Calculated properties

Crystal, Space group, System, Functional, Remark, Result
amorphous phase of Si4O5N2, -, "reaction Si-O + H2 → Si-H + H-O of one molecule with one Si-O bond, at one 1.69 Å bond picked for a low transition state, with the attacked Si bonded to 3 N and 1 O, and the leaving O to 2 Si at an angle of 94° to the bond", PBE0-D3(BJ) on r2SCAN+rVV10 geometries, "barely checked against measurements; a learned potential made the glass; other bonds change too; probably about 0.2 eV too low, to judge by coupled cluster on molecules", relative TS energy ΔETS (w.r.t. the gas-phase reactant and guest-free glass) 1.52 eV; reaction barrier measured from the molecule's most stable state beside the bond 1.62 eV
the aqueous cleavage of the In-P bond of In(OH)2(H2O)-PH2 (a cluster model of InP) by OH⁻, -, "1 further explicit water, etchant at 1 mol/L, an alternative to the lowest path found, hydrolysis", ωB97M-V/C-PCM//B3LYP-D4, "this method missed its lab check; the vibrations don't confirm a saddle; the metal has fewer neighbors than in many solids, so may react far more easily than its film; the metal may hold too few waters; with so few waters the barrier may be far off; ωB97M-V's barriers on metals are below measured ones", Δ‡G at 25 °C (greatest increase from the reactants or any preceding local minimum) 133.7 kJ mol⁻¹
TaN(001)/a-HfO2/TaN(001) stack with 4.8 extra O atoms per nm², -, Hf atom (bonded to 6 O at 2.06 to 2.36 Å and 1 N at 2.51 Å; 2.6 Å from the defect's centre; 2.9 Å into the amorphous HfO2 from the electrode's outer plane) at H on O's site (1.9 Å into the amorphous HfO2 from the electrode's outer plane) in a stack, PBEsol ΔSCF on r2SCAN geometries, "atoms' shifts narrowly missed their lab check; one small model of the interface; the stack has a lower, rebuilt form; includes a wider rearrangement of the stack; atoms move off their sites; the frozen core made Hf's shifts 21% too large in test molecules", defect-induced shift in the Hf 4f binding energy of the same atom 0.15 eV; initial-state component of the Hf 4f CLS vs. the same atom in the defect-free cell 0.21 eV; final-state (screening) contribution to the Hf 4f binding energy shift relative to the same atom in the defect-free structure -0.06 eV
gas-phase conversion of BBrF2 to BF3 via protonolysis by HF with release of HBr, -, -, PW6B95-D3(BJ)//ωB97X-D3(BJ), the same calculation in ωB97M-V missed its lab check on activation energies, "Δ‡H at 298 K (singlet PES, referenced to separated reactants) 34.5 kJ mol⁻¹"
rhombohedral BaTiO3, R3m, "Sn on Ti's site, with the pure elements as reservoirs", r2SCAN with HSE06 band edges, not checked against measurements, formation energy ΔEf with the Fermi level at the center of the bandgap 4.77 eV; most stable charge state with the Fermi level at midgap 0.00 e
Mg-decorated Σ11 (332)[1-10] STGB of FCC Cu, -, 0.83 solute atoms per nm², r2SCAN meta-GGA, this method missed its lab check, energy change on moving the solute from its most stable bulk Cu site to the most stable segregation site (negative if bound) -0.48 eV
amorphous InGaZnO_x (In/Ga/Zn molar ratio 1/3/6), -, "O atom (bonded to 1 Ga and 3 Zn; 3.50 Å from the defect) at interstitial H (charge +1; as a hydroxyl; nearest metals Zn at 2.5 Å, Zn at 2.5 Å, Zn at 2.6 Å, Ga at 3.1 Å and In at 3.6 Å)", LAK on r2SCAN geometries, such values missed their lab check; a learned potential made the glass; includes a lasting rearrangement of the glass, ¹⁷O QCC (C_Q) 2.13 MHz
MgZn3Se4, "P-43m, cubic", "interstitial K (K_{i}), an ordered alloy", r2SCAN meta-GGA, this charge state isn't settled, nearest-neighbor K-Zn distance (charge state -1) 2.91 Å